Computed values

At the LDA level, the (100) BaPtZn3 surface [I4mm] (6.6 Å slab) (remark: doubtful: it includes the strain energy of another functional's geometry) shows a surface formation energy of 1.23 J/m^2. At the HSE06 level, a Cu-on-Cd substitution (site 3 of 4) in MgCd4Zn3S8 [Cm] (12.5% Cu doping) shows a theoretical maximum gap around the Fermi energy of 2.285 eV and a theoretical energy gap between occupied and unoccupied states of 0.000 eV. According to HSE06, a neutral Ca vacancy (5-fold site) in Ca5P3H [P63/mcm] (36-atom cell, from the pure elements) (remark: doubtful: it includes the strain energy of another functional's geometry) has a defect formation enthalpy ΔHf of 4.12 eV. According to PBEsol, Ir substituting for Al in Al [I4/mmm] (6.25% Ir) has a D(E) averaged from about 0.4 eV below to about 0.4 eV above EF of 0.405 states/eV per atom. At the LDA level, a neutral vacant Ni site in YNiB4 [I4/mmm] (supercell size: 24 atoms, reference: pure elements) (remark: doubtful: it includes the strain energy of another functional's geometry) shows a defect formation enthalpy ΔHf of 3.09 eV. According to r2SCAN+rVV10, the (10-10) BaMnP2S8 surface [P-3] (10.0 Å slab) has a theoretical energy band gap of 0.68 eV. According to HSE06, a Pb-on-In substitution in K2NaInBr4 [P2/m] (sublattice concentration 1/4) has a substitutional energy of 1.20 eV. At the PBEsol level, a neutral Co antisite on the Y site (next to 8 Ni) in Y3CoNi2 [P4/mmm] (supercell of 24 atoms) shows a D(E) averaged from about 0.4 eV below to about 0.4 eV above EF of 0.836 states/eV per atom. At the HISS level, the (010) surface of CoPt2Ni3 [Cm] (5.3 Å film) (remark: doubtful: the cells may differ in a second way, such as a distortion that only some of them made, so their differences needn't come from the stated change) shows a magnetic moment per atom of 1.02 μ_B/atom. At the MACE-MPA-0 (machine-learned potential) level, the (110) MgLaZnIn surface [F-43m] (7.7 Å slab) shows a surface formation energy of 0.66 J/m^2. According to BEEF-vdW, RhCoZnGa [F-43m] has a D(E) averaged from about 0.4 eV below to about 0.4 eV above EF of 0.649 states/eV per atom. At the vdW-DF-cx level, a N-on-C substitution in MAX-phase Ti2GaC (sublattice concentration 1/8) shows a D(E) averaged from about 0.4 eV below to about 0.4 eV above EF of 0.376 states/eV per atom. At the r2SCAN level, the (110) surface of Sr3Bi2O [Cmcm] (7.5 Å film) shows an average nearest-neighbor distance of 2.610 Å, a film thickness (nucleus to nucleus) of 6.783 Å and a closest atom–atom distance of 2.217 Å. At the PET-MAD-S 1.6 (machine-learned potential) level, PbNbF6 [Fm-3m] shows a bulk elastic modulus of 53 GPa. According to HSE06, TaRh2Al [P4/mmm] has a theoretical energy band gap of 0.00 eV. According to HSEsol, a (110) film of MoIr (about 10 Å thick ({100} on the underlying cubic axes), with Cu for the outermost Ir) has a work function Φ of 3.99 eV. At the r2SCAN-L level, the (11-20) face of caesium hexafluorobromate (CsBrF6) [R-3m] (11.5 Å slab) shows an ionization energy of 7.93 eV. According to PBEsol, the (010) Ta2Ni2GeSi surface [Pmc21] (21.2 Å slab) has a work function Φ of 4.35 eV. At the PBEsol level, a neutral vacant vanadium site (next to 8 V) in V3Ir [Fm-3m] (supercell size: 32 atoms, chemical potential limit: V-rich) shows a defect formation enthalpy ΔHf of 1.93 eV. According to MACE-MPA-0 (machine-learned potential), Y3Pt2AgIn3 [P-62m] has a lowest zone-center optical phonon frequency (negative if imaginary) of 68.39 cm-1. At the HSE06 level, a S-on-Se substitution in Zr2Se [P63/mmc] (sublattice concentration 1/8) shows a D(E) averaged from about 0.4 eV below to about 0.4 eV above EF of 0.447 states/eV per atom. According to PET-MAD-S 1.6 (machine-learned potential), Zr5Te6 [P-3m1] has a formation energy per atom of -1.07 eV atom⁻¹. According to r2SCAN, a neutral Ni antisite on the Au site in NiAu2Zn [P4/mmm] (supercell of 32 atoms) has a D(E) averaged from about 0.4 eV below to about 0.4 eV above EF of 0.502 states/eV per atom. At the r2SCAN level, a neutral Ge antisite on the Sn site (site 1 of 3) in ordered Sn0.5Ge0.5 [P-6m2] (supercell of 36 atoms) shows an average outward displacement of the defect's nearest neighbors of -0.137 Å and a maximum atomic displacement in the host lattice of 0.143 Å. According to PET-OMat-S (machine-learned potential), the (11-20) surface of KTe [P63/mmc] (8.3 Å film) has a surface formation energy of 0.22 J/m^2. According to PBEsol, a (101) film of Au2SiTe4 (about 10 Å thick (on the ordered crystal's own axes), with Se for the outermost Te) has an average nearest-neighbor distance of 2.468 Å, a thickness excluding van der Waals radii of 8.604 Å and a distance from a substituted site to the nearest host atom in the film of 2.239 Å. According to LDA, a Sn-on-Ti substitution in TiGaF6 [R-3] (sublattice concentration 1/4) (remark: doubtful: it includes the strain energy of another functional's geometry) has a substitutional energy of 3.52 eV. According to PBEsol, a P-on-Ni substitution in rhombohedral LaNiO3 (sublattice concentration 1/8) has a D(E) averaged from about 0.4 eV below to about 0.4 eV above EF of 0.299 states/eV per atom, a spin polarisation near the Fermi level of -21.11 %, a net spin magnetisation per cell of 3.513 μ_B and a largest atomic spin magnetic moment of 0.980 μ_B. According to r2SCAN, Se substituting for Bi in K4Na2AsBi [P-6m2] (1 in 4) has a substitutional energy of -1.05 eV. At the LDA level, a neutral vacant In site (site 1 of 2) in In2Ga6N7As [P3m1] (supercell size: 48 atoms, reference: pure elements) (remark: doubtful: it includes the strain energy of another functional's geometry) shows a defect formation enthalpy ΔHf of 5.39 eV. At the HSE06+D3(BJ) level, Zr substituting for Ti (site 1 of 2) in NbTi2SnS8 [C2] (1 in 8) shows a substitutional energy of -0.72 eV. At the r2SCAN level, Si substituting for Li in LiLa2FeO6 [R-3] (1 in 4) (remark: not the ground state) shows a net spin magnetisation per cell of 15 μ_B and a largest atomic spin magnetic moment of 3.185 μ_B.